First-principles data

rev-vdW-DF2 gives TiSnPtS₆ in R3, no. 146 (+2% (0001) biaxial strain) a volume of 21 Å³/atom.
r2SCAN gives ZrPdCuIn in F4̄3m, no. 216 (cell parameters taken from TiPdCuIn) an elastic constant C44 of 100.7 GPa, a Poisson's ratio (Hill average) of 0.369, a longitudinal speed of sound in a polycrystal of 5.364 km/s, a transverse speed of sound in a polycrystal of 2.441 km/s and an elastic Debye temperature of 326.8 K.